DFT results

r2SCAN predicts that indium replacing scandium (InSc) (5-fold site) in Sc5Te3 [P-31m] (1 out of 30) (remark: doubtful: a label or description may not fit the structure that was computed) has an average bond length at the dopant site (5 nearest neighbors) of 2.900 Å.